DFT results

| compound | space group | method | total magnetic moment per atom [μB/atom] |
|---|---|---|---|
| Fe5PtPd4 | Cmmm | DFT (r2SCAN) | 1.74 |
| TiFeSi2 | Fm-3m | OFR2 | 0.57 |